First-principles data

1. ZrTaAlC [Imm2]: HSE12s (remark: doubtful: it includes the strain energy of another functional's geometry) alloy formation enthalpy from the P63/mmc parent compounds Ta2AlC and Zr2AlC -9.350 meV atom⁻¹